Calculated properties

TiSSe, 2D sheet; LDA; density of states within about 0.2 eV of the Fermi energy 0.251 states/eV per atom
PtSTe, sheet; HSE06 (remark: doubtful: this k-mesh is coarse for a metal); work function 4.1 eV
ZrCr3B2 (P6/mmm); PBE; density of states within about 0.2 eV of the Fermi energy 0.651 states/eV per atom
NbMo (Cmmm), under biaxial strain of +1.5% in the (100) plane; PBEsol; density of states within about 0.2 eV of the Fermi energy 0.650 states/eV per atom; mean Fermi speed 7.427 10⁵ m/s; energy relative to the unstrained structure 9.074 meV per atom; mean in-plane stress (negative in compression) 6.155 GPa
Pb2HfTiO6 (P4mm), at 5 GPa; PBE; lattice parameter along the a axis 4.010 Å; c-axis length 8.223 Å; mass density 9.250 g/cm³; mean NN distance 2.080 Å; minimum first-shell distance around Hf 1.976 Å; d_max from Hf to its first coordination shell 2.036 Å
Sn3GeO8 (Cmmm); HSE06@PBE; calculated band-gap energy 2.3 eV
BiAl3O6 (Cm); SevenNet-l3i5 (machine-learned potential); arithmetic mean of the Voigt and Reuss shear moduli 31.64 GPa; Young's modulus (Voigt–Reuss–Hill average) 85.67 GPa; polycrystalline Poisson's ratio ν (Hill average) 0.354; longitudinal wave speed cL in a polycrystal 5.153 km s⁻¹; polycrystalline shear wave velocity 2.451 km s⁻¹; elastic Debye temperature θD 356.9 K
TaMoS3Se (P3m1), -0.8% biaxial strain in the (0001) plane; rev-vdW-DF2; lattice strain perpendicular to the (0001) planes 0.228 %